Simulation summary

- Mg2RhAg (P4/mmm): r²SCAN modulus of rigidity (G) 43 GPa, Young's modulus E 112 GPa
- Y3C2 (Fddd): GGA-PBEsol modulus of rigidity (G) 58 GPa, Young's modulus E 140 GPa
- Zr36InGe17N18 (P-6m2): r²SCAN modulus of rigidity (G) 83 GPa, Young's modulus E 212 GPa
- PbMgSnO3 (Pnma), no spin: r²SCAN modulus of rigidity (G) 23.9 GPa, Young's modulus E 57 GPa